PtBi2Se in R-3m, neutral Bi vacancy, 28-atom cell, from the pure elements; r²SCAN; formation energy E_f: 1.64 eV
Ba3CaFe2O9 in P-3m1, no. 164, neutral Ca on the Ba site (site 1 of 2), relative to the pure elements, supercell of 30 atoms; GGA-PBEsol; formation energy E_f: 0.47 eV
Ti3Si2 in P4/mbm, neutral O interstitial, 30-atom cell, Ti-rich; SevenNet-l3i5 (machine-learned potential); formation energy E_f: -4.75 eV
La3SSe2 in P-3m1, no. 164, neutral La vacancy (next to 3 S and 3 Se), relative to the pure elements, supercell of 24 atoms; r²SCAN; formation energy E_f: 2.14 eV
Sr4Zn in Pm-3m, neutral Zn vacancy, 35-atom cell, Sr-rich; BEEF-vdW (remark: doubtful: it includes the strain energy of another functional's geometry); formation energy E_f: -0.02 eV
C4Nb3Ti5 in Cm, no. 8, neutral Ti vacancy (site 3 of 4), relative to the pure elements, supercell of 24 atoms; SOGGA (remark: doubtful: it includes the strain energy of another functional's geometry); formation energy E_f: 4.70 eV
Ir2RuY4 in R-3m, no. 166, neutral interstitial Ir, relative to the pure elements, supercell of 28 atoms; HSE (remark: doubtful: it includes the strain energy of another functional's geometry); formation energy E_f: -1.51 eV
ordered PbS0.75Te0.25 in Pm, no. 6, neutral Te on the S site (site 1 of 3), relative to the pure elements, supercell of 32 atoms; DFT-LDA; formation energy E_f: 0.49 eV